Calculated properties

Formula	Space group	Case	Functional	Remark	Result
B<sub>6</sub>As<sub>5</sub>Sb	Pm	(100) in-plane biaxial strain of -2%	GLLB-SC	-	theoretical energy band gap 1.02 eV
InGaAl8As4P6	Pm	-	r2SCAN meta-GGA	doubtful	m<sub>e</sub>* 0.34 m_e